Calculated properties

We ran rev-vdW-DF2 on Mo3S5Se (R3) (remark: doubtful: this method may have relaxed the cell to another structure than the given one) and found that its calculated bandgap energy is 0.34 eV.

We ran r2SCAN on Ti2CoNiSi2 (R3m) ((0001) biaxial strain, ε∥ = +3%, ε⊥ = 0) and found that its calculated bandgap energy is 0.00 eV.

We ran HSE06+D3 on InSbTe3 (Cmc21) and found that its calculated bandgap energy is 0.43 eV.

We ran HSE06 on Cu2BiScSe4 (Pmm2) and found that its calculated bandgap energy is 1.17 eV.

We ran r2SCAN on Ti5NbC2As2 (Amm2) and found that its calculated bandgap energy is 0.00 eV.

We ran GW (G₀W₀@r²SCAN) on C6H9FO4 (P212121) and found that its calculated bandgap energy is 8.01 eV.

When AgCo5Al6 (Cmmm) is calculated with r2SCAN, the calculated bandgap energy is 0.00 eV.

When Ga3AlN2As2 (P3m1) (on the lattice of In3AlN2As2) is calculated with HSE06, the calculated bandgap energy is 0.00 eV.

When C6H2B2Cl2S4 (P-1) (at 2 GPa) is calculated with DD-RSH-CAM, the calculated bandgap energy is 5.15 eV.

When InGa2BSb4 (R3m) (pressure: 1 GPa) is calculated with LDA, the calculated bandgap energy is 0.00 eV.

We ran r²SCAN+rVV10 on Ge2SiC (R-3m) (pressure: 0.5 GPa) and found that its calculated bandgap energy is 0.00 eV.

We ran B1WC on CSe2 (Pnma) (pressure: 4 GPa) and found that its calculated bandgap energy is 2.11 eV.

We ran HSE06 on NaSrTiBiO6 (F-43m) and found that its calculated bandgap energy is 2.59 eV.

We ran PBEsol on V4Ru3Co (P4/mmm) and found that its calculated bandgap energy is 0.00 eV.

We ran HISS on Na2SiMoN4 (I-4) ((001) biaxial strain, ε∥ = +4.5%, ε⊥ = 0) and found that its calculated bandgap energy is 3.87 eV.

When C2H8ClN5O (P-1) (at 6 GPa) is calculated with optB88-vdW, the calculated bandgap energy is 4.12 eV.

We ran LDA on PbBiTe3 (P21/m) and found that its calculated bandgap energy is 0.00 eV.

We ran RS-DDH on C7H5Cl2NO2 (P-1) (at the lattice parameters of C7H5Br2NO2) and found that its calculated bandgap energy is 5.23 eV.

We ran HISS on Hf5Cd4Al (P4/mmm) (+1.5% biaxial strain in the (001) plane, other dimensions held) and found that its calculated bandgap energy is 0.00 eV.

When Cs2RbTaS2Se2 (Ccc2) is calculated with HSE06, the calculated bandgap energy is 3.41 eV.

When LiHf2Cl6 (P-31m) (pressure: 1 GPa) is calculated with OFR2, the calculated bandgap energy is 0.00 eV.

We ran rev-vdW-DF2 on MnN2Se2 (P-3m1) (-1.5% equibiaxial strain in (0001)) and found that its calculated bandgap energy is 0.00 eV.

We ran r²SCANh on YbI2 (Pnnm) (remark: 4f levels left out) and found that its calculated bandgap energy is 4.72 eV.

When In3BN2P2 (P3m1) (-3.6% equibiaxial strain in (0001)) is calculated with TPSS, the calculated bandgap energy is 0.00 eV.